Simulation summary

La2Rh4GeSi3 in P-4m2 by r2SCAN → Rh–Si nearest-neighbor distance 2.44 Å, Rh–Ge nearest-neighbor distance 2.48 Å, La–Rh nearest-neighbor distance 3.20 Å